Compound & Case & Theory & Remark & Segregation energy at the most stable site, relative to a substitutional site in bulk Mo (negative = favorable segregation) [eV] \\
\hline
manganese at the Σ19 (116)[1-10] symmetric tilt boundary of body-centered cubic Mo & one impurity atom per 0.61 nm² & PBEsol & the same calculation in r2SCAN missed its lab check & -1.38 \\